Calculated properties

formula & system & method & remark & average change in tin 3d binding energy from its perfect-crystal value for 2 atoms 3.2 Å from the defect center (initial-state approximation) [eV] & average change in tin 3d binding energy from its perfect-crystal value for 3 atoms 3.7 Å from the defect center (initial-state approximation) [eV] \\
\hline
tetragonal rutile SnO2 & arsenic-for-tin substitution, charge +1 & DFT (r2SCAN) & such values missed their lab check, which had only other elements & 0.58 & 0.38 \\